Computed values

The carbon–carbon complex (C_Si–C_Si) in beta-Si3N4 (total magnetic moment 1 μB for q = -1 and 0 μB for q = -2, metastable configuration at q = -2) was studied in DD-r2SCAN (remark: one charge is never the lowest (negative U); such barriers missed their lab check, and real ones can be far lower), where its classical barrier to electron trapping by the defect in charge state -1, from configuration-coordinate curves equals 0.44 eV and its Marcus barrier height for electron trapping at the defect with charge -1 equals 0.11 eV.